DFT results

| Formula | Space group | Case | Functional | Remark | ω_max(Γ) [1/cm] |
|---|---|---|---|---|---|
| LiAg3I4 | I-42m | - | DFT (PBEsol) | without LO-TO splitting | 279 |
| YCd2AsO6 | R3 | - | r²SCAN+D3(BJ) | without LO-TO splitting | 751 |
| Na2InGaSe4 | I-4 | at 1 GPa | PET-OMat-S (machine-learned potential) | without LO-TO splitting | 242 |
| Sn3PtS6Se2 | P3m1 | +2.4% uniaxial strain along [11-20] | rVV10 | without LO-TO splitting | 319 |
| Sc4PSe3 | Pm-3m | -2% biaxial strain in the (111) plane | HSE06 hybrid DFT | without LO-TO splitting | 307 |
| PbZn3S3Te | P3m1 | on the lattice of HgZn3S3Te | r2SCAN meta-GGA | without LO-TO splitting | 369 |
| ScZr4Sn | Cmmm | - | r2SCAN meta-GGA | without LO-TO splitting | 213 |
| RbNaCd2P2 | P4mm | - | DFT (PBEsol) | without LO-TO splitting | 257 |